Within r2SCAN+rVV10, the (1110) surface of Mg2Cd3Se5 [I-4m2] (ending in Mg2Cd3Se5 over Mg2Cd3Se5) is found to have a surface energy of 0.5 J/m². The point defect Se$_{\mathrm{W}}$ in MoWSe$_4$ [Cmm2] (growth conditions giving the lowest defect formation energy) was studied in r2SCAN+rVV10 with HSE06 band edges (remark: further charges may be stable), where its formation energy with Fermi level at valence band top (charge +2) equals 3.07 eV, its formation energy with Fermi level at valence band top (charge +1) equals 2.63 eV, its formation energy with Fermi level at valence band top (charge 0) equals 2.63 eV, its formation energy with Fermi level at valence band top (charge -1) equals 3.35 eV, its formation energy with Fermi level at valence band top (charge -2) equals 4.63 eV and its formation energy with Fermi level at valence band top (charge -3) equals 6.45 eV. Sn$_2$Ba$_4$O(001) surface [P2$_1$/m] (Ba termination above Ba and SnO) was studied in r²SCAN, where its work function equals 2.1 eV. The point defect Cl$_{\mathrm{O}}$ in MgGe$_2$O$_5$ [P$\bar{1}$] (2i site at (0.31, 0.36, 0.62), under the growth conditions most favorable for the defect) was studied in r2SCAN with HSE06 band edges, where its formation energy with Fermi level at valence band top (charge +1) equals -0.83 eV and its formation energy with Fermi level at valence band top (charge -1) equals 8.26 eV. Within r²SCAN, In$_5$Y$_4$La(001) surface [P4/mmm] (half a layer of La termination above In) is found to have a surface energy of 1.1 J/m². The neutral point defect V$_{\mathrm{W}}$ in WBa$_2$O$_3$F$_4$ [Cc] (W-rich limit) was studied in r²SCAN, where its formation energy equals 13.5 eV. RhLa$_6$Ge$_2$S$_{14}$(100) surface [P1] (2.5 S (out of 4 S) termination above Ge and, on the other side, 1.5 S (out of 4 S) termination above La$_3$S$_3$) was studied in r²SCAN, where its mean surface energy equals 0.54 J/m² and its mean tensile surface stress averaged over directions equals 1.6 N/m. The point defect Al$_{\mathrm{Mg}}$ in HgMg$_2$Se$_3$ [Cc] (site at 0 0.08 0, multiplicity 4, Wyckoff letter a) was studied in DD-RSH-CAM, where its transition level above valence band (+1/0) equals 2.81 eV and its transition level below conduction band (+1/0) equals 0.03 eV. Within HSE, N on O's site next to N on O's site in hexagonal La2O3 [P-3m1] (remark: a level of N_O–N_O may be missing; shallow levels aren't counted) is found to have a lowest stable charge of -2 e. Within r2SCAN+rVV10, Sr$_4$As$_2$Te(111) surface [Fd$\bar{3}$m] (half a layer of As termination above Te) is found to have an outer atoms move out from slab middle (As) of -0.10 Å. Within r²SCAN, the (101) surface of Hf2Pd2InBi [I-42d] (ending in half a plane of Pd over HfBi, Pd and HfIn, from the bulk band edges) is found to have an ionization energy of 4.1 eV. A neutral Ni vacancy in Hf2Ni12P7 [P-6] (site 3k at 0.54 0.11 0.5, Ni-rich) was studied in r²SCAN, where its formation energy equals 0.5 eV.